DFT results

## ordered Sr0.5Ca0.5NbO3 [No. 31]
r²SCAN results
total magnetic moment per atom: 0.0 Bohr magnetons per atom

## MgGe2N2 [No. 164]
r2SCAN+rVV10 results
computed band gap: 1.6 eV

## GaPtI7 [No. 8]
HSE06 results
computed smallest direct gap: 0.70 eV

## Sr2Fe5O10 [P1]
r²SCAN results
mean atomic volume: 11 Å³ per atom

## KNi2AlO6 [Cmcm]
HSE06 results
computed band gap: 3.3 eV

## ZnCoY2 [No. 225]
GGA-PBE results
volumetric mass density: 6.02 g cm⁻³
energy relative to competing phases: 56 meV/atom
cohesive energy (E_coh): 3.85 eV atom⁻¹
D(EF): 0.59 per eV per atom

## Mn3P4 [No. 12]
r²SCAN results
largest site-resolved magnetic moment: 2.43 μB
volume magnetization μ0M: 0.00 T
Fermi-level spin polarization magnitude: 0.0 %
E(lowest non-FM order) − E(FM): -45 meV per magnetic atom

## Fe4U3Ge4 [No. 71]
GGA-PBE results
mean atomic volume: 17 Å³ per atom